First-principles data

Task: estimate the DFT (r2SCAN) result for Sn_Ga (next to 8 Ga, 2 Mg and 2 Zn) in tetragonal ordered Mg₀.₅Zn₀.₅Ga₃ (P4/mmm, no. 123) (1 in 24).
Answer: DOS near EF (about ±0.4 eV) 0.330 states/eV per atom

Q: What does PET-MAD-S 1.6 (machine-learned potential) give for monoclinic Sc₂Te (C2/m, no. 12)?
A: The atomic volume is 26.4 A^3/atom.